First-principles data

self-trapped holes (a peroxide at charge +2) in amorphous InGaZnO4 of low density (4.75 g/cm³), on atoms within a few Å of an O site at the top of the valence band, originally bonded to Zn at 2.00 Å, Zn at 2.07 Å, Zn at 2.18 Å, In at 2.20 Å / DD-PBE0 (remark: a learned potential made the glass; not checked against measurements, and a related check on crystals missed; a single hole may be bound too weakly; one site in one model) / E_CBM - E(+/2+) 2.61 eV / E_CBM - E(0/+) 2.78 eV / E(+/2+) - E_VBM 1.53 eV / E(0/+) - E_VBM 1.36 eV
O2 molecule at an interstitial site in amorphous InGaZnO with an In:Ga:Zn ratio of 1:1:4, at a site beside a void where it rests at charge 0 as a triplet O2 molecule, with O bonded to Zn at 2.41 Å, and O bonded to Zn at 2.22 Å / HSE06 (relaxed in HSE06) (remark: a learned potential made the glass; not checked against measurements, and a related check on crystals missed; one site in one model) / E_CBM - E(2-/0) 0.44 eV / E_CBM - E(-/0) 0.91 eV / E_CBM - E(2-/-) -0.03 eV